Computed values

Within DFT-HSE06, Se_Sn substitutional impurity in free-standing monolayer SnSe with a puckered honeycomb lattice (remark: a shallow level, mostly set by the cell's size; depends on the cell's size; the same atoms are lower as another defect; one charge is never the lowest in HSE06 (negative U); an unsure charge correction; such values missed their lab check) is found to have a (−1/−2) double acceptor level above the valence band of 0.55 eV, a (−1/−2) double acceptor level below the conduction band of 1.05 eV and a (-1/-2) transition level referenced to vacuum of -4.22 eV.
the reaction Ru(dmbd)(CO)3* → Ru(dmbd)(CO)2* + CO* on Ru(0001) precovered with 7.5 H per nm² (1.59 nm² cell, dmbd: 2,3-dimethylbutadiene) was studied in harmonic transition-state theory on RPBE//rev-vdW-DF2 (remark: a ligand is bound by another atom than usual; may be too fast, as any rise to the separated fragments isn't counted), where its log10 k$_f$(200 °C) in s⁻¹ equals 13.0, its log10 k$_f$(300 °C) in s⁻¹ equals 13.1 and its log10 k$_f$(400 °C) in s⁻¹ equals 13.1.
Within LAK on r2SCAN geometries, a Zn atom (bonded to 4 O; 3.54 Å from the defect) at an O vacancy holding one H (charge +1; as H on metal; the missing O was bonded to 2 In, 1 Ga and 1 Zn; nearest metals Zn at 2.0 Å, In at 2.1 Å, Ga at 2.3 Å, In at 2.5 Å and Zn at 3.2 Å) in amorphous In-Ga-Zn-O (In:Ga:Zn = 3:1:2) (remark: such values missed their lab check; a learned potential made the glass) is found to have a C_Q (e²qQ/h) of ⁶⁷Zn of 24.9 MHz.
gaseous ReOF3 (name: trifluorooxorhenium) was studied in ωB97X-D3(BJ), where its Hirshfeld charge on Re equals 0.85 e, its Hirshfeld charge on O equals -0.24 e, its least positive Hirshfeld partial charge among the fluorine atoms equals -0.21 e, its most positive stockholder (Hirshfeld) charge of any F atom equals -0.20 e, its net Hirshfeld spin population at the Re site equals 1.61 and its net Hirshfeld spin population at the O site equals 0.05.